DFT results

We ran HSE06-D3(BJ)//r2SCAN+rVV10 on the reaction Ga* + 3 F* + Hacac(g) → Ga vacancy + GaF2(acac)(g) + HF(g) at a top Ga atom (originally bonded to 3 F and 2 O) on fluorinated beta-Ga₂O₃(010), 11.6 F/nm² (1.37 nm² cell) (remark: r2SCAN+rVV10 missed its lab check on which materials etch; the surface is metastable, as it has a lower form) and found that its overall reaction energy, normalised to the number of atoms removed is 3.28 eV.
We ran r2SCAN+rVV10 on the reaction Hf* + 4 F* + Hacac(g) → Hf vacancy + HfF3(acac)(g) + HF(g) at a top Hf atom (originally bonded to 6 F) on HfF₄(100) slab (1.52 nm² cell) (remark: this method missed its lab check on which materials etch) and found that its overall reaction energy, normalised to the number of atoms removed is 3.35 eV.